Computed values

We ran harmonic transition-state theory on rev-vdW-DF2 on the loss of one H atom from adsorbed N2H4 to the Mo(321) surface, leaving NH2NH* and H*, at a C6H6 precoverage of 1.2 per nm² (periodic surface cell of 1.67 square nanometres) (remark: this method missed its lab check on clean surfaces' barriers; any barrier to entering the layer is left out) and found that its decadic logarithm of the reactive sticking coefficient at 300 °C in the absence of blocking by the layer is 0.0. When the surface reaction CH3CH2I_ads → C2H5_ads + I_ads on Rh(111) with 6.0 × 10¹⁴ cm⁻² of preadsorbed Cl (periodic surface cell of 1.01 square nanometres) is calculated with harmonic transition-state theory on RPBE//rev-vdW-DF2 (remark: any barrier to entering the layer is left out), the decadic logarithm of the reactive sticking coefficient at 300 °C in the absence of blocking by the layer is -14.8. We ran harmonic transition-state theory on r²SCAN+rVV10//rev-vdW-DF2 on the reaction Ru(EtCp)2* → Ru(EtCp)* + (EtCp)* on Ru(10-15) precovered with 5.9 NH per nm² (periodic surface cell of 1.69 square nanometres) (remark: the same calculation in rev-vdW-DF2 missed its lab check on clean surfaces' barriers; the barrier may be too high, as the path starts above the reactants' lowest state; the layer rearranges into a higher form than its reference, and a lower one may exist; the search may have missed a lower arrangement of the layer; may be too fast, as any rise to the separated fragments isn't counted) and found that its decadic logarithm of the reactive sticking coefficient at 300 °C in the absence of blocking by the layer is 0.0.